First-principles data

* PdZrS₄ (P2/m, no. 10): vdW-DF softest optical mode frequency at q = 0 (negative if unstable) -76.46 cm-1
* Al₃AsSb₂ (P3m1, no. 156), under biaxial strain of +3% in the (112̄0) plane: DFT (PBE) softest optical mode frequency at q = 0 (negative if unstable) 49.20 cm-1